Simulation summary

Cl substituting for Se in La2RhSe [R-3m] (1 in 7) was studied in N12 (remark: doubtful: it includes the strain energy of another functional's geometry), where its substitution energy E_sub equals 0.0 eV.
Bi-site Ge (GeBi) in barium lutetium bismuth oxide (Ba₂LuBiO₆) [C2/m] (1 in 4) was studied in MS1 (remark: doubtful: it includes the strain energy of another functional's geometry), where its substitution energy E_sub equals -0.6 eV.
In-site Mg (MgIn) in ordered In₀.₂₅Ga₀.₇₅P [Amm2] (1 in 4) was studied in PET-OMat-S (machine-learned potential), where its substitution energy E_sub equals -0.2 eV.
Nb-site Zr (ZrNb) in Ta₂NbCN₂ [P3m1] (1 in 4) was studied in MACE-MPA-0 (machine-learned potential), where its substitution energy E_sub equals -0.5 eV.
Mo-site Re (ReMo) in intermetallic Ta₇Mo [P4/mmm] (1 in 4) was studied in rev-vdW-DF2 (remark: doubtful: it includes the strain energy of another functional's geometry), where its substitution energy E_sub equals -0.6 eV.
Ge-site Bi (BiGe) (5-fold site) in zirconium nickel germanide (ZrNi₂Ge₃) [I4/mmm] (1 in 12) was studied in r2SCAN+SOC, where its substitution energy E_sub equals 2.1 eV.
Within DFT-HSE06, Al-site Pb (PbAl) in intermetallic LaYAl₂ [P4/mmm] (1 in 16) is found to have a substitution energy E_sub of 0.0 eV.
Within r2SCAN+SOC, In-site Cd (CdIn) (site 3 of 3) in In₃AlP₂Sb₂ [Pm] (1 in 12) (remark: doubtful: it includes the strain energy of another functional's geometry) is found to have a substitution energy E_sub of 0.5 eV.
Ag substituting for Co (14-fold site) in RuCo2Ni2Al5 [Cm] (1 in 6) was studied in vdW-DF2 (remark: doubtful: it includes the strain energy of another functional's geometry), where its substitution energy E_sub equals 1.6 eV.
Ag-site In (InAg) in intermetallic Sr₇Ag₃ [P6₃mc] (1 in 12) was studied in DFT-r2SCAN, where its substitution energy E_sub equals -0.4 eV.
Te-site Bi (BiTe) (next to 4 Hg) in magnesium cadmium mercury telluride (MgCd₂Hg₂Te₅) [F222] (1 in 15) was studied in r2SCAN-L (remark: doubtful: it includes the strain energy of another functional's geometry), where its substitution energy E_sub equals 1.4 eV.
Ge-site Sn (SnGe) (4-fold site) in lanthanum rhodium zinc germanide (La₂Rh₄ZnGe₃) [C222] (1 in 9) was studied in DFT-HSE06, where its substitution energy E_sub equals 0.2 eV.
Cu-site Zn (ZnCu) in intermetallic CoCuIn₂ [P4/mmm] (1 in 8) was studied in DFT-r2SCAN, where its substitution energy E_sub equals 0.4 eV.
Gd-site Cd (CdGd) in M-type gadolinium orthotantalate (1 in 4) was studied in DFT-PBEsol, where its substitution energy E_sub equals 8.7 eV.
Within DFT-r2SCAN, Ba-site Y (YBa) (site 1 of 2) in barium zinc oxide (Ba₂ZnO₃) [C2/c] (1 in 8) is found to have a substitution energy E_sub of 0.3 eV.
Within DFT-HSE06, Cu-site Ni (NiCu) in intermetallic Au₄CuSn₃ [P-6m2] (1 in 4) is found to have a substitution energy E_sub of 0.8 eV.
Within DFT-r2SCAN, P-site Ge (GeP) (site 4 of 4) in In₂GaBP₄ [Pm] (1 in 16) is found to have a substitution energy E_sub of 0.5 eV.
Zr-site Nb (NbZr) (site 1 of 2) in hafnium zirconium molybdenum nitride (HfZrMoN₃) [P-6m2] (1 in 8) was studied in DFT-HSE06 (remark: doubtful: it includes the strain energy of another functional's geometry), where its substitution energy E_sub equals 0.8 eV.
Within DFT-HSE06, As-site Ge (GeAs) in Sr₂Ru₂As₂N [C2/m] (1 in 8) (remark: doubtful: it includes the strain energy of another functional's geometry) is found to have a substitution energy E_sub of 0.6 eV.
Within r2SCAN+D3(BJ)-ATM+SOC, Zn-site Hg (HgZn) (next to 2 Ge and 1 Zn) in lanthanum zinc germanide (La₂Zn₃Ge) [Pmm2] (1 in 12) (remark: doubtful: it includes the strain energy of another functional's geometry) is found to have a substitution energy E_sub of -0.2 eV.
Cd substituting for Tl in TlO4Br [Pnma] (1 in 4) was studied in DFT-PBEsol (remark: doubtful), where its substitution energy E_sub equals 0.7 eV.
Within AM05, Nb-site Mg (MgNb) (site 2 of 2) in intermetallic NbIr [Pmma] (1 in 12) (remark: doubtful: it includes the strain energy of another functional's geometry) is found to have a substitution energy E_sub of 0.9 eV.
Nb substituting for Si in beta-Y2Si2O7 [C2/m] (1 in 6) was studied in DFT-PBEsol, where its substitution energy E_sub equals 2.7 eV.
Within DFT (LDA), Sc substituting for Ta in TaFe4Zn [F-43m] (1 in 4) is found to have a substitution energy E_sub of -0.1 eV.